Computed values

LDA predicts that Ni1 Pt1 Si1 [F-43m] has a formation enthalpy of -0.23 eV per atom.